DFT results

| Formula | Space group | System | Theory | Remark | Result |
|---|---|---|---|---|---|
| (112̄0) AlCaCuSb₂ surface | P3m1, #156 | film thickness 8.8 Å | DFT-PBE | - | E_vac − E_VBM 3.8 eV |
| As₃Cd₄Rb | R3̄m, #166 | neutral Cd_As center (8-fold site), 32-atom cell, chemical potentials of the pure elements | DFT-PBEsol | - | formation energy E_f 0.8 eV |
| Hf₃Se₄Te₄Zr | - | 2D form | DFT-PBEsol | doubtful: it includes the strain energy of another functional's geometry | mixing enthalpy ΔH_mix with respect to HfSeTe and ZrSeTe in the same 2D structure -0.387 meV/atom |
| Zr2CS MAX phase | P63/mmc | (11-20) surface, 6.8 Å film | DFT-PBEsol | - | γ_surf 2.5 J m⁻² |